Computed values

* In₂S₃ bilayer of the α-In₂Se₃ type, fourfold faces on the outside, going from AbBcA BaCcB to AbBcA CbAaC stacking by sliding, at -4% biaxial strain, sites lettered from the bottom, anions in capitals: DFT-LDA (remark: not checked against measurements) 2D elastic constant C11 of one layer 104.7 N/m, 2D elastic constant C12 of one layer 46.0 N/m
* WSi₂N₄ homobilayer, layers parallel, sliding from AbBcBbA BcCaCcB into AbBcBbA CaAbAaC stacking, under a vertical pressure of 2 GPa, sites lettered from the bottom, anions in capitals: DFT-LDA (remark: not checked against measurements) 2D elastic constant C11 of one layer 579.2 N/m, 2D elastic constant C12 of one layer 169.4 N/m
* antiparallel bilayer MgBr₂ sliding from AbC AcB to AbC BaC stacking, sites lettered from the bottom, anions in capitals: r2SCAN+rVV10 (remark: not checked against measurements) 2D elastic constant C11 of one layer 40.3 N/m, 2D elastic constant C12 of one layer 10.3 N/m
* an antiparallel bilayer of CdI2-type PbCl2 sliding from AbC AcB to AbC BaC stacking, sites lettered from the bottom, anions in capitals: r2SCAN+rVV10 (remark: not checked against measurements) 2D elastic constant C11 of one layer 17.5 N/m, 2D elastic constant C12 of one layer 4.6 N/m